{"compound": "ScHfP2 (10-10) surface", "space_group": "R-3m, #166", "system": "4.2 Å slab", "method": "DFT (r2SCAN)", "density of states within about 0.2 eV of the Fermi level [states/eV per atom]": 0.471}
{"compound": "NaLiPbGeCl6", "space_group": "R3, #146", "method": "DFT (r2SCAN)", "elastic Debye temperature [K]": 144.0}